Calculated properties

1. uncharged 180° domain wall in a CuInP2S6-type monolayer of CuInP2Se6, at +4% biaxial strain, started between two rows of mobile ions, two walls per 2 cells: r²SCAN+rVV10 (remark: not checked against measurements; the wall may be at a saddle, and functionals differ widely) wall energy (negative if stripes are preferred) -9.58 meV/Å, peak polar displacement between the walls as a share of the uniform layer's 1.03